compound & symmetry & case & method & remark & ²⁹Si principal hyperfine coupling constant (smallest in magnitude) [MHz] & ²⁹Si A-tensor principal component of second-largest magnitude [MHz] & ²⁹Si A-tensor eigenvalue of greatest magnitude [MHz] \\
\hline
diamond cubic elemental silicon & Fd-3m & N$_{\mathrm{Si}}$–V$_{\mathrm{Si}}$, charge 0, spin 1/2, about Cs symmetry, nucleus: Si with 4 Si at 2.36 Å, 3.8 Å from the atom with the most spin & HSE06 & the isotropic part lacks core polarization & -21.7 & -22.6 & -36.3 \\